[PBEsol] ZnCPN (Fdd2, #43): formation energy = 0.2 eV atom⁻¹
[HISS] TiNi7 (Fm-3m), V substituting for Ti, 1 in 4 (remark: doubtful: the cells may be in different spin or electronic states, so their differences needn't come from the stated change): density of states N(E) averaged over approximately E_F ± 0.4 eV = 0.206 states/eV per atom, spin polarisation near the Fermi level = 0.48 %, M_tot per cell = 18.8 μ_B
[optPBE-vdW] BaPdP (P-6m2, #187), (11-20) surface plane, 8.3 Å thick film: vacuum work function = 3.3 eV
[r2SCAN] Ir7In (Fm-3m, #225), neutral iridium vacancy (V_Ir) (next to 2 In and 10 Ir), cell size N_atoms = 32: avg. 1NN radial relaxation around the defect (+ outward, − inward) = -0.015 Å, greatest distance moved by any host atom = 0.193 Å
[PBEsol] Ag3Cu2Al5 (Cm), neutral Al vacancy (next to 4 Ag, 6 Al and 2 Cu), 30-atom cell: density of states N(E) averaged over approximately E_F ± 0.4 eV = 0.246 states/eV per atom
[PBEsol+DMFT] FePt2Ni (C2/m): largest screened d-shell local moment in the paramagnetic phase = 2.819 μ_B, maximum instantaneous local moment of a d shell = 2.982 μ_B
[r2SCAN] V3Mn2Co (P4/mmm, #123), (110) surface plane, 8.1 Å thick film (remark: doubtful): vacuum work function = 4.6 eV
[r2SCAN] LaPt3B (P4mm): density of states N(E) averaged over approximately E_F ± 0.4 eV = 0.166 states/eV per atom